PbGeS3 (space group P2_1/c, No. 14)
functional: DFT-PBE
enthalpy of formation: -0.44 eV atom⁻¹

BaSrSb2As (space group Fmmm, No. 69)
functional: DFT-PBE
enthalpy of formation: -0.83 eV atom⁻¹

ScCrHfO5 (space group Cmc2_1, No. 36)
functional: DFT-PBE
enthalpy of formation: -2.96 eV atom⁻¹

AgPbF6 (space group P-1, No. 2)
functional: hybrid DFT (HSE06)
enthalpy of formation: -1.65 eV atom⁻¹

ZrTiTaB6 (space group P6_3/mmc, No. 194)
functional: DFT (r2SCAN)
enthalpy of formation: -0.96 eV atom⁻¹

wurtz-kesterite Li2ZnSnSe4
functional: DFT (r2SCAN)
enthalpy of formation: -0.95 eV atom⁻¹

MgAgIn (space group F-43m, No. 216)
functional: DFT (r2SCAN)
enthalpy of formation: -0.12 eV atom⁻¹

Ba2FeOsO6 (space group R-3m, No. 166)
functional: DFT (r2SCAN)
enthalpy of formation: -2.19 eV atom⁻¹

K2PdF4 (space group C2/m, No. 12)
functional: r2SCANh
enthalpy of formation: -2.43 eV atom⁻¹

Hg4AsSeBr (space group R3m, No. 160)
functional: r2SCAN+rVV10
enthalpy of formation: -0.17 eV atom⁻¹

VIBr (space group Pca21)
functional: DFT (r2SCAN)
enthalpy of formation: -0.97 eV atom⁻¹

Na3OCl (space group R-3, No. 148)
functional: DFT (r2SCAN)
enthalpy of formation: -1.61 eV atom⁻¹

Li10Cu2BN5 (space group R-3m, No. 166)
functional: DFT (r2SCAN)
enthalpy of formation: -0.55 eV atom⁻¹

ordered Cs0.6Na0.4Cl (space group P-4m2, No. 115)
functional: r2SCAN+rVV10
enthalpy of formation: -2.21 eV atom⁻¹

InCrO3 (space group Pnma)
functional: DFT-PBE
enthalpy of formation: -1.69 eV atom⁻¹

TaVCoB5 (space group R-3m, No. 166)
functional: DFT (r2SCAN)
enthalpy of formation: -0.58 eV atom⁻¹